Simulation summary

At the r²SCAN+rVV10 level, KAgTcCl6 in P-31c shows an electron effective mass for density of states calculations of 8.6 m₀, an effective density of states at the conduction band edge at room temperature of 6.3e+20 cm⁻³, a gap to the next-higher conduction band in the same spin channel of 0.00 eV, a density of states effective mass of holes of 25 m₀, an effective density of states in the valence band at room temperature of 3.2e+21 cm⁻³ and a VB1–VB2 splitting in the spin channel of the VBM of 0.00 eV.